Calculated properties

With PBEsol, we obtain for Zn3InAl6 [P1] an average distance from In to its 12 nearest neighbors of 2.924 angstrom.
Calculations on In₂GaAlSbAs₃ [No. 8] with PET-OMAD-S (machine-learned potential) yield a bulk modulus B of 54 GPa.
Calculations on the neutral point defect Vac_O (site 2 of 2) in In₂GaAlO₆ [No. 146] (supercell size: 40 atoms, reference: pure elements) with SevenNet-l3i5 (machine-learned potential) yield an E_f of 4.79 eV.
Calculations on In₂Al₃As₅ [No. 44] with LDA (remark: doubtful: it includes the strain energy of another functional's geometry) yield a formation energy per atom of -0.37 eV/atom.